First-principles data

| crystal | system | functional | remark | result |
|---|---|---|---|---|
| biaxially strained (+3.0%) clean Si(001)-(2×1) | neutral In atom on Si's site, 2.51 nm² slab cell | RPBE//r²SCAN+rVV10 | r2SCAN+rVV10 missed its lab check; a bare dimer is flat rather than buckled in some state; a structure isn't fully relaxed; includes a rearrangement of the surface; on this stretched face a flat dimer may be lower; the reference has a trapped carrier, so it depends on that one's depth | segregation energy from the ninth atomic layer to the second atomic layer (negative if favourable) -0.90 eV; segregation energy from the ninth atomic layer to the fourth atomic layer (under a dimer row) (negative if favourable) -1.65 eV |
| clean Si(001)-2×1, with its top layer of P | neutral N atom on Si's site, 2.36 nm² cell | RPBE//r²SCAN+rVV10 | r2SCAN+rVV10 missed its lab check; includes a rearrangement of the surface; the dopant has lost some of that site's bonds | segregation energy from the ninth atomic layer to the second atomic layer (negative if favourable) -0.03 eV; segregation energy from the ninth atomic layer to the third atomic layer (between the dimer rows) (negative if favourable) 0.28 eV |
| clean Si(001)-(2×1) surface with Ge as the topmost atomic layer | neutral Pb atom on Si's site, 2.36 nm² slab cell | HSE06-D3(BJ)//r²SCAN+rVV10 | r2SCAN+rVV10 missed its lab check | segregation energy from the ninth atomic layer to the second atomic layer (negative if favourable) -0.53 eV; segregation energy from the ninth atomic layer to the third atomic layer (between the dimer rows) (negative if favourable) -0.31 eV; segregation energy from the ninth atomic layer to the third atomic layer (under a dimer row) (negative if favourable) -0.14 eV; segregation energy from the ninth atomic layer to the fourth atomic layer (between the dimer rows) (negative if favourable) -0.25 eV; segregation energy from the ninth atomic layer to the fourth atomic layer (under a dimer row) (negative if favourable) 0.05 eV; segregation energy from the ninth atomic layer to the sixth atomic layer (negative if favourable) -0.03 eV |
| H-covered Ge(001)-2×1 | neutral Se atom on Ge's site, 1.28 nm² cell | rev-vdW-DF2//r²SCAN+rVV10 | r2SCAN+rVV10 missed its lab check | segregation energy from the ninth atomic layer to the second atomic layer (negative if favourable) -0.26 eV; segregation energy from the ninth atomic layer to the third atomic layer (between the dimer rows) (negative if favourable) -0.07 eV; segregation energy from the ninth atomic layer to the fourth atomic layer (between the dimer rows) (negative if favourable) -0.10 eV; segregation energy from the ninth atomic layer to the fourth atomic layer (under a dimer row) (negative if favourable) 0.11 eV; segregation energy from the ninth atomic layer to the sixth atomic layer (negative if favourable) 0.02 eV; segregation energy from the ninth atomic layer to the top atomic layer, with that site's H gone to the gas as ½ H2 (negative if favourable) -1.20 eV |